With HSE06+BSE, we obtain for SrMgS2 (space group P4/mmm) (on the lattice of CaMgS2) a refractive index at 589 nm with excitons of 2.526.
With HSE06+BSE, we obtain for ordered Cd₀.₅Zn₀.₅Al₂O₄ (space group F4̄3m) a refractive index at 589 nm with excitons of 1.901.
Calculations on 10H-SiC (space group P3m1) (+0.5% axial strain in the [0001] direction) with HSE06+BSE yield a refractive index at 589 nm with excitons of 2.642. In experiments on unstrained SiC (wurtzite, P63mc), the refractive index is 2.654.
With G0W0+BSE, we obtain for ordered MgSe₀.₂₅Te₀.₇₅ (space group R3m) (-1.6% (0001) biaxial strain) a refractive index at 589 nm with excitons of 2.417.
Calculations on the barium lutetium oxide Ba₂Lu₂O₅ (space group P4/mmm) with HSE06+BSE yield a refractive index at 589 nm with excitons of 2.073.
Calculations on MgZnSe2 (space group P-4m2) (at 1 GPa) with HSE06+BSE yield a refractive index at 589 nm with excitons of 2.649.
Calculations on the hafnium platinum silicide HfPtSi (space group F4̄3m) with HSE06+BSE yield a refractive index at 589 nm with excitons of 4.536.
Calculations on the lanthanum hafnium zirconium oxide La₂HfZrO₇ (space group Cm) with HSE06+BSE yield a refractive index at 589 nm with excitons of 1.971.
Calculations on the calcium magnesium sulfide Ca₅MgS₆ (space group C2/m) with HSE06+BSE yield a refractive index at 589 nm with excitons of 2.393.
Calculations on AlBN₂ (space group R3m) (+2.25% shear deformation between [11̄00] and [0001]) with G0W0+BSE yield a refractive index at 589 nm with excitons of 2.233.
Calculations on SrGa2O4 (space group Fd-3m) with HSE06+BSE yield a refractive index at 589 nm with excitons of 2.048.
With HSE06+BSE, we obtain for the yttrium gallium oxide YGa₃O₆ (space group R3) a refractive index at 589 nm with excitons of 2.143.
With HSE06+BSE, we obtain for CsLuO2 (space group P63/mmc) a refractive index at 589 nm with excitons of 2.040.
Calculations on ilmenite-type CaSnO₃ (+1% (0001) biaxial strain) with HSE06+BSE yield a refractive index at 589 nm with excitons of 2.031.
With HSE06+BSE, we obtain for ordered Mg₀.₅Zn₀.₅O (space group Pmmn) (-1.5% (100) biaxial strain) a refractive index at 589 nm with excitons of 1.958.
With HSE06+BSE, we obtain for BiGaSeO₆ (space group P312) (cell parameters taken from BiGaTeO₆) a refractive index at 589 nm with excitons of 2.523.
With HSE06+BSE, we obtain for Zn₂GeO₄ (space group Cmc2₁) a refractive index at 589 nm with excitons of 2.079. As measured, Zn2GeO4 (R-3) has a refractive index of 1.769 (at 589 nm, middle principal value).
Calculations on SrB₂SiS₆ (space group P1) with G0W0+BSE yield a refractive index at 589 nm with excitons of 2.464.
Calculations on ringwoodite (Mg₂SiO₄) (+2% (110) biaxial strain) with HSE06+BSE yield a refractive index at 589 nm with excitons of 1.752. In experiments on unstrained Mg2SiO4 (forsterite), the refractive index is 1.67 (at 589 nm, single value for birefringent crystal).
With HSE06+BSE, we obtain for orthorhombic LaGaO3 (space group Pnma) a refractive index at 589 nm with excitons of 2.165.
Calculations on the zinc hafnium oxide ZnHfO₃ (space group R3c) (+1.5% axial strain in the [11̄00] direction) with HSE06+BSE yield a refractive index at 589 nm with excitons of 2.176.
With HSE06+BSE, we obtain for the cesium cadmium zirconium oxide Cs₂CdZrO₄ (space group I4̄) a refractive index at 589 nm with excitons of 1.966.
With HSE06+BSE, we obtain for KLiCdS2 (space group I-4m2) (on the lattice of KLiZnS2) a refractive index at 589 nm with excitons of 2.371.
With G0W0+BSE, we obtain for MgScGaO4 (space group Imma) a refractive index at 589 nm with excitons of 1.911.